First-principles data

Y2MnAuC (P4/mmm), N substituting for C, 1 in 6
functional: r2SCAN
density of states within about 0.4 eV of the Fermi energy: 0.440 states/eV per atom
net magnetic moment of the simulation cell (spin only): 0.000 Bohr magnetons